Relaxed structures from a DFT study of Mn on Hf's site at the coherent twin boundary through the cations on (111) in HfN (Fm-3m)

They can include metastable forms and reference structures, such as a clean host or a free molecule. Learned potentials proposed many of the starting structures, and made any amorphous part.

A guest at one site (Hf125MnN126, net moment 3.9 μB), relaxed in r2SCAN:
252
Lattice="9.6 0 0 -4.8 8.3139 0 0 0 36.7369" pbc="T T T"
Hf 1.6 0.924 1.246
Hf 6.4 3.695 1.25
Hf 1.6 6.466 1.243
Hf 4.798 0.928 1.251
Hf 8.002 0.928 1.251
Hf -0.003 3.692 1.251
Hf 3.203 3.692 1.251
Hf -1.604 6.466 1.251
Hf 4.804 6.466 1.251
N 6.4 1.845 2.546
N -1.597 4.62 2.546
N 1.6 4.617 2.543
N 4.797 4.62 2.546
N -0.002 7.391 2.543
N 3.202 7.391 2.543
N 0.003 1.846 2.554
N 3.197 1.846 2.554
N -3.2 7.393 2.554
Hf 0 0 3.858
Hf 3.2 0 3.858
Hf 1.6 2.772 3.858
Hf 4.807 2.775 3.853
Hf 7.993 2.775 3.853
Hf 0.003 5.544 3.852
Hf 3.197 5.544 3.852
Hf 6.4 5.535 3.853
Hf 1.6 8.311 3.852
N 1.6 0.924 5.187
N 4.79 0.931 5.184
N 8.01 0.931 5.184
N -0.002 3.683 5.184
N 3.202 3.683 5.184
N 6.4 3.695 5.187
N -1.612 6.471 5.184
N 1.6 6.466 5.151
N 4.812 6.471 5.184
Hf 0.016 1.838 6.508
Hf 3.184 1.838 6.508
Hf 6.4 1.846 6.472
Hf -1.599 4.619 6.472
Hf 1.6 4.643 6.453
Hf 4.799 4.619 6.472
Hf -3.2 7.409 6.508
Hf 0.021 7.378 6.453
Hf 3.179 7.378 6.453
N 6.4 0.001 7.736
N -1.591 2.766 7.741
N 1.6 2.814 7.715
N 4.791 2.766 7.741
N -0.001 5.542 7.736
N 3.201 5.542 7.736
N -3.2 5.552 7.741
N -1.563 8.292 7.715
N 4.763 8.292 7.715
Mn 1.6 0.924 9.122
Hf 4.793 0.904 9.122
Hf 8.007 0.904 9.122
Hf 0.021 3.699 9.122
Hf 3.179 3.699 9.122
Hf 6.4 3.695 9.122
Hf -1.587 6.483 9.122
Hf 1.6 6.466 9.122
Hf 4.787 6.483 9.122
N 6.4 0.001 10.509
N -1.591 2.766 10.504
N 1.6 2.815 10.53
N 4.791 2.766 10.504
N 0 5.542 10.509
N 3.2 5.542 10.509
N -3.2 5.553 10.504
N -1.563 8.292 10.53
N 4.763 8.292 10.53
Hf 0.016 1.838 11.737
Hf 3.184 1.838 11.737
Hf -3.2 7.408 11.737
Hf 6.4 1.846 11.773
Hf -1.599 4.62 11.773
Hf 1.6 4.643 11.792
Hf 4.799 4.62 11.773
Hf 0.021 7.378 11.792
Hf 3.179 7.378 11.792
N 1.6 0.924 13.058
N 4.79 0.931 13.06
N 8.01 0.931 13.06
N -0.002 3.683 13.06
N 3.202 3.683 13.06
N 6.4 3.695 13.058
N -1.611 6.471 13.06
N 1.6 6.466 13.094
N 4.811 6.471 13.06
Hf 0 0 14.387
Hf 3.2 0 14.387
Hf 1.6 2.772 14.387
Hf 4.806 2.775 14.392
Hf 7.994 2.775 14.392
Hf 0.003 5.544 14.393
Hf 3.197 5.544 14.393
Hf 6.4 5.535 14.392
Hf 1.6 8.311 14.393
N 0.003 1.846 15.691
N 3.197 1.846 15.691
N 6.4 1.845 15.698
N -1.597 4.62 15.698
N 1.6 4.617 15.702
N 4.797 4.62 15.698
N -3.2 7.393 15.691
N -0.002 7.391 15.702
N 3.202 7.391 15.702
Hf 1.6 0.924 16.998
Hf 4.799 0.928 16.994
Hf 8.001 0.928 16.994
Hf -0.003 3.692 16.994
Hf 3.203 3.692 16.994
Hf 6.4 3.695 16.995
Hf -1.604 6.466 16.994
Hf 1.6 6.466 17.002
Hf 4.804 6.466 16.994
N 6.4 0.001 18.303
N -1.601 2.772 18.308
N 1.6 2.774 18.303
N 4.801 2.772 18.308
N -3.2 5.541 18.308
N 0 5.542 18.303
N 3.2 5.542 18.303
N -1.597 8.312 18.303
N 4.797 8.312 18.303
Hf 0.002 1.847 19.612
Hf 3.198 1.847 19.612
Hf 6.4 1.845 19.614
Hf -1.597 4.62 19.614
Hf 1.6 4.619 19.616
Hf 4.798 4.62 19.614
Hf -3.2 7.392 19.612
Hf 0 7.39 19.616
Hf 3.2 7.39 19.616
N 1.6 0.924 20.914
N 4.799 0.925 20.911
N 8.001 0.925 20.911
N -0.001 3.693 20.911
N 3.201 3.693 20.911
N 6.4 3.695 20.907
N -1.602 6.467 20.911
N 1.6 6.466 20.91
N 4.802 6.467 20.911
Hf 6.4 -0.001 22.216
Hf 1.6 2.774 22.215
Hf 4.802 2.772 22.217
Hf 7.998 2.772 22.217
Hf 0.001 5.543 22.216
Hf 3.199 5.543 22.216
Hf 6.4 5.541 22.217
Hf -1.598 8.313 22.215
Hf 4.798 8.313 22.215
N 0.002 1.846 23.547
N 3.198 1.846 23.547
N 6.4 1.846 23.547
N -1.599 4.62 23.547
N 1.6 4.618 23.549
N 4.799 4.62 23.547
N -3.2 7.393 23.547
N -0.001 7.391 23.549
N 3.201 7.391 23.549
Hf 1.6 0.924 24.842
Hf 4.801 0.925 24.84
Hf 7.999 0.925 24.84
Hf -0.001 3.695 24.84
Hf 3.201 3.695 24.84
Hf 6.4 3.695 24.837
Hf -1.6 6.465 24.84
Hf 1.6 6.466 24.838
Hf 4.8 6.465 24.84
N 0 0 26.099
N 3.2 0 26.099
N 6.4 0 26.1
N -1.601 2.772 26.1
N 1.6 2.772 26.099
N 4.801 2.772 26.1
N -3.2 5.542 26.1
N 0 5.543 26.1
N 3.2 5.543 26.1
Hf 0 1.848 27.491
Hf 3.2 1.848 27.491
Hf 6.4 1.847 27.491
Hf -1.6 4.619 27.491
Hf 1.6 4.619 27.491
Hf 4.8 4.619 27.491
Hf -3.2 7.39 27.491
Hf 0 7.39 27.491
Hf 3.2 7.39 27.491
N 0 0 28.882
N 3.2 0 28.882
N 6.4 0 28.882
N -1.601 2.772 28.881
N 1.6 2.772 28.882
N 4.801 2.772 28.881
N -3.2 5.542 28.881
N 0 5.543 28.882
N 3.2 5.543 28.882
Hf 1.6 0.924 30.139
Hf 4.801 0.925 30.142
Hf 7.999 0.925 30.142
Hf -0.001 3.695 30.142
Hf 3.201 3.695 30.142
Hf 6.4 3.695 30.145
Hf -1.6 6.465 30.142
Hf 1.6 6.466 30.143
Hf 4.8 6.465 30.142
N 0.002 1.846 31.434
N 3.198 1.846 31.434
N 6.4 1.846 31.434
N -1.599 4.62 31.434
N 1.6 4.618 31.432
N 4.799 4.62 31.434
N -3.2 7.393 31.434
N -0.001 7.39 31.432
N 3.201 7.39 31.432
Hf 6.4 0 32.766
Hf 1.6 2.774 32.766
Hf 4.802 2.772 32.764
Hf 7.998 2.772 32.764
Hf 0 5.543 32.766
Hf 3.2 5.543 32.766
Hf 6.4 5.541 32.764
Hf -1.598 8.313 32.766
Hf 4.798 8.313 32.766
N 1.6 0.924 34.067
N 4.799 0.925 34.071
N 8.001 0.925 34.071
N -0.001 3.693 34.071
N 3.201 3.693 34.071
N 6.4 3.695 34.074
N -1.602 6.467 34.071
N 1.6 6.466 34.071
N 4.802 6.467 34.071
Hf 0.002 1.847 35.369
Hf 3.198 1.847 35.369
Hf 6.4 1.844 35.368
Hf -1.597 4.62 35.368
Hf 1.6 4.619 35.365
Hf 4.797 4.62 35.368
Hf -3.2 7.392 35.369
Hf 0 7.39 35.365
Hf 3.2 7.39 35.365
N 6.4 0.001 36.679
N -1.601 2.772 36.674
N 1.6 2.774 36.678
N 4.801 2.772 36.674
N -3.2 5.541 36.674
N -0.001 5.542 36.679
N 3.201 5.542 36.679
N -1.597 8.312 36.678
N 4.797 8.312 36.678

A guest at one site (Hf125MnN126, net moment 4.3 μB), relaxed in r2SCAN:
252
Lattice="9.6 0 0 -4.8 8.3139 0 0 0 36.7369" pbc="T T T"
Mn 1.6 0.924 1.23
Hf 1.6 6.466 1.227
Hf 4.773 0.923 1.253
Hf 8.027 0.923 1.253
Hf 0.014 3.672 1.253
Hf 3.186 3.672 1.253
Hf 6.4 3.695 1.256
Hf -1.613 6.49 1.253
Hf 4.813 6.49 1.253
N 6.4 1.838 2.528
N -1.591 4.624 2.528
N 1.6 4.624 2.543
N 4.791 4.624 2.528
N 0.005 7.387 2.543
N 3.195 7.387 2.543
N -0.014 1.856 2.562
N 3.214 1.856 2.562
N -3.2 7.374 2.562
Hf 0.015 0.008 3.819
Hf 3.185 0.008 3.819
Hf 6.4 0.003 3.843
Hf 1.6 2.754 3.819
Hf -0.002 5.541 3.843
Hf 3.202 5.541 3.843
Hf 4.842 2.795 3.865
Hf 7.958 2.795 3.865
Hf 6.4 5.495 3.865
N 1.6 0.924 5.174
N 4.786 0.918 5.169
N 8.015 0.918 5.169
N 0.012 3.685 5.169
N 3.188 3.685 5.169
N 6.4 3.695 5.218
N -1.602 6.482 5.169
N 1.6 6.466 5.171
N 4.802 6.482 5.169
Hf -0.001 1.848 6.472
Hf 3.201 1.848 6.472
Hf 6.4 1.855 6.464
Hf -1.607 4.615 6.464
Hf 1.6 4.626 6.475
Hf 4.807 4.615 6.464
Hf -3.2 7.389 6.472
Hf 0.007 7.386 6.475
Hf 3.193 7.386 6.475
N 0 0 7.724
N 3.2 0 7.724
N 6.4 0.003 7.728
N -1.6 2.771 7.73
N 1.6 2.771 7.724
N 4.8 2.771 7.73
N -3.2 5.543 7.73
N -0.003 5.541 7.728
N 3.203 5.541 7.728
Hf 1.6 0.924 9.118
Hf 4.8 0.923 9.117
Hf 8 0.923 9.117
Hf 0.001 3.695 9.117
Hf 3.199 3.695 9.117
Hf 6.4 3.695 9.123
Hf -1.6 6.467 9.117
Hf 1.6 6.466 9.12
Hf 4.8 6.467 9.117
N 3.201 -0.001 10.508
N 9.599 -0.001 10.508
N -1.599 2.771 10.51
N 1.6 2.773 10.508
N 4.799 2.771 10.51
N -3.2 5.544 10.51
N 0.001 5.543 10.509
N 3.199 5.543 10.509
N 1.6 8.313 10.509
Hf 0 1.847 11.771
Hf 3.2 1.847 11.771
Hf 6.4 1.847 11.771
Hf -1.6 4.619 11.771
Hf 1.6 4.619 11.775
Hf 4.8 4.619 11.771
Hf -3.2 7.391 11.771
Hf 0 7.39 11.775
Hf 3.2 7.39 11.775
N 1.6 0.924 13.061
N 4.8 0.925 13.063
N 8 0.925 13.063
N -0.002 3.695 13.063
N 3.202 3.695 13.063
N 6.4 3.695 13.062
N -1.601 6.465 13.063
N 1.6 6.466 13.063
N 4.801 6.465 13.063
Hf 0 0 14.392
Hf 3.2 0 14.392
Hf -1.6 2.771 14.393
Hf 1.6 2.771 14.392
Hf 4.8 2.771 14.393
Hf -3.2 5.543 14.393
Hf 0.001 5.543 14.393
Hf 3.199 5.543 14.393
Hf 1.6 8.312 14.393
N 0 1.847 15.7
N 3.2 1.847 15.7
N 6.4 1.847 15.699
N -1.6 4.619 15.699
N 1.6 4.618 15.701
N 4.8 4.619 15.699
N -3.2 7.39 15.7
N 0 7.39 15.701
N 3.2 7.39 15.701
Hf 1.6 0.924 16.997
Hf 4.801 0.924 16.997
Hf 7.999 0.924 16.997
Hf -0.001 3.695 16.997
Hf 3.201 3.695 16.997
Hf 6.4 3.695 16.996
Hf -1.6 6.466 16.997
Hf 1.6 6.466 16.997
Hf 4.8 6.466 16.997
N 0 0 18.305
N 3.2 0 18.305
N 6.4 -0.001 18.307
N -1.6 2.771 18.306
N 1.6 2.772 18.305
N 4.8 2.771 18.306
N -3.2 5.542 18.306
N 0.001 5.543 18.307
N 3.199 5.543 18.307
Hf 0.001 1.847 19.616
Hf 3.199 1.847 19.616
Hf 6.4 1.848 19.616
Hf -1.6 4.619 19.616
Hf 1.6 4.617 19.616
Hf 4.8 4.619 19.616
Hf -3.2 7.391 19.616
Hf -0.001 7.391 19.616
Hf 3.201 7.391 19.616
N 1.6 0.924 20.914
N 4.801 0.924 20.913
N 7.999 0.924 20.913
N 0 3.696 20.913
N 3.2 3.696 20.913
N 6.4 3.695 20.914
N -1.6 6.466 20.913
N 1.6 6.466 20.913
N 4.8 6.466 20.913
Hf 0 0 22.219
Hf 3.2 0 22.219
Hf 6.4 0 22.22
Hf -1.6 2.771 22.219
Hf 1.6 2.772 22.219
Hf 4.8 2.771 22.219
Hf -3.2 5.543 22.219
Hf 0 5.542 22.22
Hf 3.2 5.542 22.22
N 0 1.848 23.55
N 3.2 1.848 23.55
N 6.4 1.848 23.55
N -1.601 4.619 23.55
N 1.6 4.619 23.55
N 4.801 4.619 23.55
N -3.2 7.39 23.55
N 0 7.39 23.55
N 3.2 7.39 23.55
Hf 1.6 0.924 24.84
Hf 4.8 0.924 24.841
Hf 8 0.924 24.841
Hf 0 3.695 24.841
Hf 3.2 3.695 24.841
Hf 6.4 3.695 24.842
Hf -1.6 6.466 24.841
Hf 1.6 6.466 24.839
Hf 4.8 6.466 24.841
N 0 0 26.104
N 3.2 0 26.104
N -1.599 2.771 26.103
N 1.6 2.771 26.104
N 4.799 2.771 26.103
N -3.2 5.544 26.103
N 0.001 5.543 26.104
N 3.199 5.543 26.104
N 1.6 8.313 26.104
Hf 0 1.847 27.494
Hf 3.2 1.847 27.494
Hf 6.4 1.848 27.495
Hf -1.6 4.619 27.495
Hf 1.6 4.619 27.494
Hf 4.8 4.619 27.495
Hf -3.2 7.39 27.494
Hf 0 7.39 27.494
Hf 3.2 7.39 27.494
N 3.201 -0.001 28.886
N 6.4 0.003 28.887
N 9.599 -0.001 28.886
N 1.6 2.772 28.886
N 4.803 2.773 28.882
N 7.997 2.773 28.882
N -0.002 5.541 28.887
N 3.203 5.541 28.887
N 6.4 5.54 28.882
Hf 1.6 0.924 30.144
Hf 4.798 0.93 30.142
Hf 8.002 0.93 30.142
Hf -0.004 3.691 30.142
Hf 3.204 3.691 30.142
Hf -1.606 6.465 30.142
Hf 1.6 6.466 30.129
Hf 4.806 6.465 30.142
Hf 6.4 3.695 30.157
N 0.001 1.847 31.442
N 3.199 1.847 31.442
N 6.4 1.838 31.432
N -1.592 4.623 31.432
N 1.6 4.624 31.434
N 4.792 4.623 31.432
N -3.2 7.391 31.442
N 0.005 7.387 31.434
N 3.195 7.387 31.434
Hf 0.001 0 32.772
Hf 3.199 0 32.772
Hf 6.4 0.009 32.775
Hf 1.6 2.771 32.772
Hf 4.806 2.775 32.766
Hf 7.994 2.775 32.766
Hf -0.008 5.538 32.775
Hf 3.208 5.538 32.775
Hf 6.4 5.535 32.766
N 1.6 6.466 34.029
N 1.6 0.924 34.077
N 4.788 0.926 34.079
N 8.012 0.926 34.079
N 0.004 3.683 34.079
N 3.196 3.683 34.079
N 6.4 3.695 34.086
N -1.608 6.476 34.079
N 4.808 6.476 34.079
Hf 1.6 4.652 35.345
Hf 0.028 7.374 35.345
Hf 3.172 7.374 35.345
Hf 0.009 1.842 35.388
Hf 3.191 1.842 35.388
Hf 6.4 1.839 35.366
Hf -1.593 4.623 35.366
Hf 4.793 4.623 35.366
Hf -3.2 7.401 35.388
N 6.4 0.01 36.685
N 1.6 2.794 36.66
N 4.804 2.773 36.678
N 7.996 2.773 36.678
N -0.008 5.538 36.685
N 3.208 5.538 36.685
N 6.4 5.538 36.678
N -1.581 8.303 36.66
N 4.781 8.303 36.66
